First-principles data

amorphous MoO3, OH coverage 4.1 nm⁻² (native MoOx model), reaction O-H* + HfCl4 → O-HfCl3* + HCl at a full inhibitor layer of butylphosphonic acid (bound by BuPO3H2 + OH* → PC4H10O3* + H2O; 3.4 per nm²), less one molecule per cell,, cell footprint 1.46 nm², gas pressure set to 10 Pa by transition-state theory on HSE06-D3(BJ)//r2SCAN+rVV10 (remark: not checked against measurements; a structure isn't fully relaxed; from a constrained structure, not a true saddle; one patch of a glass that a learned potential made; the reference layer relaxed to a lower form; with estimated vibrations) → log10 of the net rate per site in s⁻¹ at 150 °C, ignoring competing reactions 4.1, log10 of the net rate per site in s⁻¹ at 250 °C, ignoring competing reactions 4.1, log10 of the net rate per site in s⁻¹ at 350 °C, ignoring competing reactions 3.8
an adlayer of Cp on Ru(10-11), 1.59 nm² cell by RPBE//rev-vdW-DF2 (remark: not checked against measurements; a forced packing, past saturation) → average formation energy per adsorbate at a coverage of 4.4 nm⁻², relative to gas-phase CH4 and H2 6.64 eV
beta-gallium oxide (C2/m, monoclinic), Ga-site Pb (PbGa), +1 charge state, on the gallium site with 6 oxygen neighbors between 1.94 and 2.07 Å by DFT (r2SCAN) (remark: such values missed their lab check, which had only other elements) → Ga 2p binding-energy shift from the defect-free crystal in the initial-state approximation (average of 2 atoms 3.1 Å from the defect center) 0.43 eV, Ga 2p binding-energy shift from the defect-free crystal in the initial-state approximation (average of 2 atoms 3.2 Å from the defect center) 0.44 eV, initial-state ΔE_B(Ga 2p) w.r.t. perfect crystal (avg. of 2 atoms at r = 3.4 Å from defect center, lower-valued of 2 site types at this r) 0.39 eV, initial-state ΔE_B(Ga 2p) w.r.t. perfect crystal (avg. of 2 atoms at r = 3.4 Å from defect center, higher-valued of 2 site types at this r) 0.46 eV
gas-phase reaction between TaF5 and SiH3 yielding TaF4 and SiH3F by abstraction by r2SCAN-D4//ωB97X-D3(BJ) (remark: the same calculation in ωB97M-V missed its lab check on activation energies; strong spin-orbit coupling is left out) → Δ‡H at 298 K (doublet PES, referenced to separated reactants) 2.8 kJ mol⁻¹